Calculated properties

hydroxylated monoclinic HfO2(-111) surface (2.3 terminal OH/nm², 2.3 bridging OH/nm²), C atom (bonded to O and 2 C; one of 2 alike) of intact adsorbed 2,2,6,6-tetramethyl-3,5-heptanedione (enol), θ = 0.57 nm⁻² by PBEsol ΔSCF on r2SCAN+rVV10 geometries (remark: not checked against measurements; at best metastable, as a reacted form is lower; less sure, as electrons probably drifted into a level that the hole pulls down) -> core-level C 1s binding-energy shift (relative to C bonded to O and 2 C in gaseous Hthd, a mean over 2 such atoms) 0.13 eV
1 ML Ge/Si(001)-2×1, otherwise clean, band of the symmetric Ge-Si stretch of SiH2 bonded to two Ge (one mode per cell) at the reacting site before the step SiH2* → SiH* + H* (bridging neighbouring atoms of two dimers in one row (Ge and Ge)), simulation cell of 2.4 nm² by r2SCAN+rVV10 (remark: not checked against measurements; less sure, as it couples to atoms that were held) -> integrated IR absorption intensity per cell, polarised along the surface normal 0.2 km/mol
pre-reaction complex of the gas-phase ligand exchange WHCl4 + AlH3 → WH2Cl3 + AlH2Cl, S = 1/2 by PW6B95-D3(BJ)//ωB97X-D3(BJ) (remark: not checked against measurements; strong spin-orbit coupling is left out) -> ΔH_298 with respect to the isolated reactants -120.6 kJ mol⁻¹
interstitial O near the interface of ZrO2/SiO2 on Si(001), 1.5 Å into the amorphous SiO2 from interface 3, the second interface of SiO2 with ZrO2, bonded to 1 O + 1 Si at charge 0, bonded to 2 Si at charge -2 by HSE06 (remark: one site in one model; this method missed its lab check) -> isotropic O-17 hyperfine coupling constant of the atom with the largest spin density, charge state -1 -74.0 MHz
zinc(II) oxide, cobalt substituting for zinc, total magnetic moment 4 μB for q = +1 and 3 μB for q = 0 by HISS (remark: such values missed their lab check) -> spectral width of the emission at T = 0 K (e⁻ capture, initial q = +1) 0.60 eV
polar Pca2_1 Hf0.5Zr0.5O2(001) slab between the (110) faces of two tungsten electrodes shorted together, 8 cation layers thick, ordered alloy under +1% biaxial strain, bcc W strained to match the film, abrupt interfaces, single domain, polarization relative to cubic fluorite by TASK on r2SCAN+rVV10 geometries (remark: the same calculation in r2SCAN+rVV10 missed its lab check; includes any change in the interface's bonding) -> ΔφBn on switching P from pointing toward the electrode to pointing away from it -0.57 eV
reaction Cu(P(CH3)3)(acac)* → Cu(P(CH3)3)* + acac* on Al-terminated θ-CuAl2(001) precovered with 15.9 Al per nm², 1.83 nm² cell, acac: acetylacetonate by optB88-vdW//rev-vdW-DF2 (remark: the same calculation in rev-vdW-DF2 missed its lab check on clean surfaces' barriers; the saddle has no imaginary mode on a rigid slab; it binds differently on the clean surface; the clean surface's value is doubtful) -> ETS(covered) − ETS(clean), both relative to the gas phase 0.84 eV
diamond (carbon), tin–vacancy pair, total magnetic moment 1 μB for q = -1 and 0 μB for q = -2 by HISS (remark: such values missed their lab check) -> Eem for electron capture at q = -1 (vertical, if radiative) 2.67 eV, vertical excitation energy from the defect level to the CBM, initial charge state -2 2.75 eV, Eem^vert (h⁺ capture, initial q = -2) 3.27 eV, vertical photoionisation energy for hole release from charge state -1 3.35 eV
initially bare TiN(100), then modified (added F: 8.4 per nm²), recoil ejection of TiF from the surface, kick along the outward normal to the group TiF as a whole, which has 5 Ti-N bonds to the surface and whose Ti lies 1.77 Å below the highest atom, 0.71 nm² cell at 0 K, one trajectory after a recoil of 10.97 eV by r2SCAN molecular dynamics -> net spin moment inside the atomic spheres of the TiF at 85.65 fs 1.70 μB, net spin moment inside the atomic spheres of the TiF at 102.09 fs 1.74 μB, net spin moment inside the atomic spheres of the TiF at 121.74 fs 1.84 μB, net spin moment inside the atomic spheres of the TiF at 144.2 fs 1.89 μB, net spin moment inside the atomic spheres of the TiF at 169.46 fs 1.89 μB
third intermediate in the aqueous cleavage of the Si-O bond of Si-OH at a bridgehead of the cage Si(OSiH2O)3SiH (a cluster model of SiO2) by water, 3 further explicit waters, in pure water, associative path; at this point: adduct by ωB97M-V/SMD//B3LYP-D4 -> Wiberg bond order (WBO) of the silicon–oxygen bond to the leaving group 0.39, IAO-derived charge of the silicon center 1.87 e, leaving O atom charge (IAO) -0.71 e
amorphous In-Ga-Zn-O (In:Ga:Zn = 2:1:1), H atom (of a hydroxyl; nearest O at 0.982 and 1.80 Å; its O has In at 2.08 Å (which has 6 O), In at 2.29 Å (6 O), In at 2.51 Å (7 O)) at interstitial H (charge +1; as a hydroxyl; nearest metals Zn at 2.5 Å, In at 2.5 Å, Ga at 2.7 Å, In at 2.7 Å and In at 2.9 Å) by LAK on r2SCAN geometries (remark: such values missed their lab check, which had only other elements; a learned potential made the glass; includes a lasting rearrangement of the glass) -> electric quadrupole coupling constant C_Q of the ²H nucleus 0.237 MHz, quadrupolar asymmetry 0.08
tetragonal (P42/nmc) ZrO2, clamped to the polar phase's (011) plane at +2% biaxial strain, in its own lowest orientation by LDA (remark: not checked against measurements) -> smallest pseudocubic lattice constant 5.034 Å, pseudocubic lattice parameter bpc, with apc ≤ bpc ≤ cpc 5.034 Å
TS3 of aqueous Hf-O bond cleavage in Hf(OH)F2-OHf(OH)3 (a HfO2 cluster model) by H2O2 with its O-O bond intact, 3 further explicit waters, etchant at 1 mol/L, a path on which the metal first binds the new group; at this point: Hf-O breaks by B3LYP-D4/C-PCM -> d(Hf–O) for the bond to the leaving group 3.125 Å, magnitude of the imaginary frequency ν‡ 100 cm^-1
gallium(III) nitride, calcium substituting for gallium complexed with boron substituting for gallium, charge 0, spin 1/2, about Cs symmetry, nucleus: Ga with 4 N at 1.93 to 1.96 Å, 1.96 Å from the atom with the most spin by r2SCAN on HSE06 geometries (remark: the isotropic part lacks core polarization; in a test radical the isotropic part was over 25% off the all-electron value) -> isotropic hyperfine parameter a(⁶⁹Ga) -98.0 MHz, axial hyperfine coupling constant b of ⁶⁹Ga (with A∥ = a + 2b) 2.96 MHz
rhodium (100) surface with adsorbed CN, A = 1.16 nm² by RPBE//rev-vdW-DF2 -> mean formation energy per adsorbate at 13.8 per nm², referenced to CH4(g), NH3(g) and H2(g) 3.80 eV
OH-terminated amorphous InGaZnO4 (6.9 OH nm⁻²), band of the Mo-O stretch of O bonded to Ga and Mo (mixed with the Ga-O stretch of O bonded to Ga and Mo; bend of OH bonded to two Zn; one mode per cell) at the reacting site before the step O-H* + O-MoO2Cl* → (O)2MoO2* + HCl (earlier: MoO2Cl2 binds at O-H and loses Cl as HCl), simulation cell of 1.2 nm² by r2SCAN+rVV10 (remark: not checked against measurements; one small patch, and a learned potential made the glass) -> integrated IR absorption intensity per cell, polarised along the surface normal 8.3 km/mol